Calculations on the recoil ejection of N from the surface of bare GaN(10-10) (kick along the outward normal to the N atom, which has 3 N-Ga bonds to the surface and is outermost, 0.99 nm² cell at 0 K) with r2SCAN molecular dynamics (remark: not checked against measurements) yield an outward kinetic energy left to the N once it has escaped (estimated after a recoil of 8.135 eV) of 0.25 eV, an outward kinetic energy left to the N once it has escaped (estimated after a recoil of 8.285 eV) of 0.50 eV, an outward kinetic energy left to the N once it has escaped (estimated after a recoil of 8.806 eV) of 1.25 eV and an outward kinetic energy left to the N once it has escaped (estimated after a recoil of 9.95 eV) of 2.61 eV.